Formula; Theory; Remark; Result
melt-quenched amorphous Ge32S36Se32; r2SCAN; a learned potential made the glass; static dielectric constant 6.91
melt-quenched amorphous La0.55Si0.45OxNy (N/(N+O) = 0.22); r2SCAN+rVV10; a learned potential made the glass; "density 5.027 g/cm³; Young's modulus 88.1 GPa; mean coordination of the cations 5.66; mean bond length 2.252 Å; formation energy -3.00 eV/atom"
melt-quenched amorphous SiOxNy (N/(N+O) = 0.29); r2SCAN; a learned potential made the glass; static dielectric constant 4.92
melt-quenched amorphous Si0.58Y0.42OxNy (N/(N+O) = 0.34); a learned potential; -; "density 3.912 g/cm³; number density 77.34 atoms/nm³; mean coordination of the cations 5.105"